Task: estimate the r2SCAN result for the Al_Zn–Li_Zn complex in B4 ZnO (charge 0, Cs symmetry, local vibrational mode: the 8th highest of 10, in a phonon gap) (remark: its lab check passed, but had no case like this).
Answer: ν_harm 346 1/cm, vibrational frequency in the harmonic approximation with lithium-6 rather than lithium-7 in the defect centre 348 1/cm and ¹⁸O-labelled mode wavenumber in the harmonic approximation (label replacing one ¹⁶O at 1.76 Å from the Al of the defect) 339 1/cm

Task: estimate the r²SCAN with semicore states result for an O atom (bonded to 3 In at 2.09 to 2.22 Å) in amorphous oxide of In and Ga in the atomic ratio 2:1 (defect-free, melt-quenched sample 8) (remark: such values missed their lab check; a learned potential made the glass).
Answer: ¹⁷O quadrupole coupling C_Q (eQV_zz/h) 5.94 MHz

Task: estimate the LAK on r²SCAN geometries result for an O atom (bonded to 2 In, 1 Ga and 1 Zn at 1.92 to 2.30 Å) in amorphous In-Ga-Zn oxide (In:Ga:Zn = 1:2:1) (defect-free, quenched sample 7) (remark: such values missed their lab check; a learned potential made the glass).
Answer: ¹⁷O quadrupole coupling C_Q (eQV_zz/h) 3.32 MHz

Q: What does RPBE//rev-vdW-DF2 give for cyclo[CH2CH2CH2CH2CH2CH]* → cyclo[CH2CH2CH2CH2CHCH]* + H* on Rh(100)?
A: The forward barrier Ea,fwd, referenced to the adsorbed reactant is 0.32 eV.

Q: What does ωB97M-V/C-PCM//B3LYP-D4 give for the aqueous cleavage of the Sc-O bond of ScCl2(H2O)-OSc(OH)2(H2O) (a cluster model of Sc2O3) by OH⁻ (3 further explicit waters, etchant at 1 mol/L, hydrolysis) (remark: this method missed its lab check; includes the metal's uptake of water; the metal may hold too few waters; forms with a further bridge, which can be much lower, were left out)?
A: The relative Gibbs energy of the pre-reactive complex (25 °C, separated reactants as zero) is -192.4 kJ/mol, the ΔG‡ (Sc–O cleavage, 25 °C, vs. separated reactants) is -134.1 kJ/mol and the Gibbs free energy change from the separated reactants to the product complex at 25 °C is -153.2 kJ/mol.

Task: estimate the r²SCAN on r²SCAN+rVV10 geometries result for a free-standing Hf0.5Zr0.5O2 slab (parent phase: tetragonal P42/nmc, orientation: (100), cation layers: 8) (indices in the a, b, c = 3.6, 3.6, 5.2 Å setting, Hf/Zr alternating plane by plane, after adsorption of 1 HF per side per 37 Å² cell) (remark: not checked against measurements; it may have no barrier to the lower form; sensitive to the arrangement of H; only metastable).
Answer: absolute electrostatic potential energy difference between the vacuum regions on either side of the slab 0.00 eV

Q: What does PBEsol ΔSCF on r²SCAN+rVV10 geometries give for an F atom (bonded to Hf of the surface) of reacted F2 (split into 2 × F (on Hf)) on hydroxylated (-111) surface of monoclinic HfO2 (2.3 terminal OH/nm², 2.3 bridging OH/nm², 2.3 H2O/nm²) (surface concentration Γ = 0.76 nm⁻²) (remark: not checked against measurements; other products may be lower)?
A: The BE(F 1s) − BE(F 1s, F bonded to F in F2 gas) is -8.38 eV.

Q: What does PBE0-D3(BJ)//ωB97X-D3(BJ) give for the gas-phase ion-pair formation e⁻ + Co(NH2)(cod) → Co(cod)⁺ + NH2⁻ + e⁻ (cod: 1,5-cyclooctadiene) (remark: not checked against measurements)?
A: The thermodynamic threshold energy at 0 K is 7.92 eV.

Q: What does r²SCAN molecular dynamics give for a recoil event initiated on the magnesium sublattice of MgO (space group Fm-3m, No. 225) ([-1 0.09 0.76] knock-on in a 184-atom cell at 0 K, 6-fold coordinated by O, launched 37° from the vector to a bonded neighbour, initial line of flight passing 0.5 Å from the Mg atom 2.9 Å ahead)?
A: The maximum excursion d_max of the primary knock-on atom (PKA) following a recoil of 42.8 eV is 2.88 angstrom, the maximum excursion d_max of the primary knock-on atom (PKA) following a recoil of 51.4 eV is 3.04 angstrom, the maximum excursion d_max of the primary knock-on atom (PKA) following a recoil of 61.6 eV is 3.27 angstrom, the maximum excursion d_max of the primary knock-on atom (PKA) following a recoil of 67.5 eV is 3.33 angstrom and the maximum excursion d_max of the primary knock-on atom (PKA) following a recoil of 74 eV is 3.31 angstrom.

Task: estimate the RPBE + transition-state theory with r²SCAN vibrations result for Al6Re (space group Cmcm, No. 63) (Al excess of 0.2 at.%) (remark: the same calculation in r2SCAN missed its lab check on diffusion in compounds; a lower path may exist; may not be converged with the cell's size).
Answer: Arrhenius activation energy of the b-axis net-transport diffusion coefficient (not the tracer one) of Re at 300 °C 4.01 eV, log₁₀(Db / cm² s⁻¹) for net Re transport at 100 °C (non-tracer) -56.5, log₁₀(Db / cm² s⁻¹) for net Re transport at 300 °C (non-tracer) -37.6 and log₁₀(Db / cm² s⁻¹) for net Re transport at 400 °C (non-tracer) -32.4

Q: What does LAK on r²SCAN geometries give for an O atom (bonded to 1 In, 1 Ga and 1 Zn; 2.98 Å from the defect) at interstitial H (charge -1; as H on metal; nearest metals Zn at 1.7 Å, In at 2.0 Å, In at 2.8 Å, Zn at 3.1 Å and Ga at 3.4 Å) in amorphous In-Ga-Zn oxide (In:Ga:Zn = 1:1:2) (remark: such values missed their lab check; a learned potential made the glass; usually not the lowest form at this charge)?
A: The ¹⁷O quadrupole coupling C_Q (eQV_zz/h) is 4.97 MHz.

Task: estimate the r2SCAN result for a Zn atom (bonded to 4 O; 3.67 Å from the defect) at an O vacancy holding one H (charge -1; as H on metal; the missing O was bonded to 2 In and 2 Zn; nearest metals Zn at 1.8 Å, In at 1.8 Å, Zn at 2.3 Å, In at 2.3 Å and Zn at 3.3 Å) in amorphous oxide of In and Zn in the atomic ratio 2:1 (remark: such values missed their lab check; a learned potential made the glass; the structure isn't a minimum in HSE06; it may ionize in a larger cell; metals trap two of the electrons, and in HSE06 such forms are almost never as stable as charge +1).
Answer: ⁶⁷Zn C_Q -20.2 MHz and electric-field-gradient (EFG) asymmetry η 0.84